Calculated properties

Compound & Symmetry & Method & Reflection dip wavelength λ_dip [nm] & dip reflectance [%] \\
\hline
Sc6Ni5Ga & Cmmm & r2SCAN meta-GGA & 600 & 33 \\